First-principles data

Task: estimate the r²SCAN result for Al2Ca3B14 (space group I4/mmm, #139) (ISPIN = 1).
Answer: shear modulus 89 GPa and Young's modulus 220 GPa

Task: estimate the r²SCAN result for Ir3NiRe2 (space group P-62m, #189).
Answer: shear modulus 156 GPa and Young's modulus 410 GPa

Task: estimate the r²SCAN result for O1-lithium titanium disulfide (ISPIN = 1).
Answer: shear modulus 52 GPa and Young's modulus 125 GPa

Task: estimate the r2SCAN+rVV10 result for Hg2SO4 (space group P2/c).
Answer: shear modulus 16 GPa and Young's modulus 44 GPa

Task: estimate the r2SCAN+rVV10 result for RbBeAs (space group P63/mmc).
Answer: shear modulus 33 GPa and Young's modulus 78 GPa

Task: estimate the r²SCAN result for Rh4SrCsAs4 (space group P4/mmm, #123).
Answer: shear modulus 34 GPa and Young's modulus 86 GPa

Task: estimate the r2SCAN+rVV10 result for rubidium pentafluoroaluminate (space group P4/mmm, #123).
Answer: shear modulus 20 GPa and Young's modulus 49 GPa

Q: What does r2SCAN+rVV10 give for CoRbO2 (space group Cmcm, #63)?
A: The shear modulus is 17 GPa and the Young's modulus is 45 GPa.

Task: estimate the r2SCAN+rVV10 result for Ga2LiBr6Cl (space group P21, #4).
Answer: shear modulus 4.8 GPa and Young's modulus 12 GPa

Task: estimate the r²SCAN result for Ru4GdSi4 (space group P4/nmm, #129).
Answer: shear modulus 92 GPa and Young's modulus 238 GPa

Q: What does r²SCAN give for Sc2Pt3Ge2 (space group Pbam)?
A: The shear modulus is 81 GPa and the Young's modulus is 209 GPa.

Task: estimate the r²SCAN result for Ta2Hf3N3 (space group I4/mmm, #139).
Answer: shear modulus 145.2 GPa and Young's modulus 365 GPa

Q: What does r2SCAN+rVV10 give for NaTe (space group P42/mnm, #136)?
A: The shear modulus is 3 GPa and the Young's modulus is 8 GPa.

Q: What does r²SCAN give for VAuS2 (space group R-3m, #166) (ISPIN = 1)?
A: The shear modulus is 48.8 GPa and the Young's modulus is 127 GPa.

Q: What does r²SCAN give for RbRh2Ge2 (space group I4/mmm)?
A: The shear modulus is 27 GPa and the Young's modulus is 65 GPa.

Q: What does r²SCAN give for Rb2In3 (space group I4/mmm)?
A: The shear modulus is 12 GPa and the Young's modulus is 31 GPa.

Task: estimate the GGA-PBE result for RhTaB (space group Pnma, #62).
Answer: shear modulus 107.1 GPa and Young's modulus 285 GPa

Q: What does r2SCAN+rVV10 give for mercurous tungstate (space group C2/c, #15)?
A: The shear modulus is 20 GPa and the Young's modulus is 56 GPa.

Task: estimate the r²SCAN result for BePdTi (space group Pnma, #62).
Answer: shear modulus 63 GPa and Young's modulus 168 GPa

Task: estimate the r²SCAN result for lithium hexafluorosilicate (space group P-31m, #162).
Answer: shear modulus 49 GPa and Young's modulus 120 GPa

Task: estimate the r²SCAN result for LiSi2B (space group P42/mnm, #136).
Answer: shear modulus 46 GPa and Young's modulus 120 GPa

Q: What does r2SCAN+rVV10 give for wurtzite indium antimonide?
A: The shear modulus is 22 GPa and the Young's modulus is 57 GPa.
In the lab, InSb (zincblende, F-43m) shows a shear modulus of 24.2 GPa (isotropic polycrystal average) and a Young's modulus of 61.9 GPa (isotropic polycrystal average).

Q: What does r²SCAN give for Te4O11F2 (space group C2221, #20)?
A: The shear modulus is 96 GPa and the Young's modulus is 233 GPa.

Task: estimate the r2SCAN+rVV10 result for alpha-uranium(VI) oxide (space group P-3m1, #164).
Answer: shear modulus 55 GPa and Young's modulus 152 GPa

Q: What does r²SCAN give for O3-sodium titanium disulfide (space group R-3m, #166)?
A: The shear modulus is 43 GPa and the Young's modulus is 106 GPa.

Q: What does r2SCAN+rVV10 give for cubic Laves phase Mn2Gd?
A: The shear modulus is 42 GPa and the Young's modulus is 101 GPa.

Q: What does GGA-PBE give for cubic double perovskite BiNaCs2F6?
A: The shear modulus is 15.1 GPa and the Young's modulus is 38 GPa.

Task: estimate the r2SCAN+rVV10 result for cesium dicyanamide (space group P1, #1).
Answer: shear modulus 12 GPa and Young's modulus 32 GPa

Q: What does r²SCAN give for CoPd2Be2 (space group I4/mmm)?
A: The shear modulus is 90 GPa and the Young's modulus is 231 GPa.

Q: What does GGA-PBE give for chromium nitride (space group Pm-3m, #221)?
A: The shear modulus is 188 GPa and the Young's modulus is 469 GPa.
In experiments on CrN (B1-NaCl, Fm-3m), the Young's modulus is 400 GPa.

Q: What does r²SCAN give for Fe2ScP2 (space group I4/mmm, #139)?
A: The shear modulus is 126.7 GPa and the Young's modulus is 311 GPa.

Q: What does r2SCAN+U give for orthorhombic K2Mn2S3O12?
A: The shear modulus is 26.6 GPa and the Young's modulus is 67 GPa.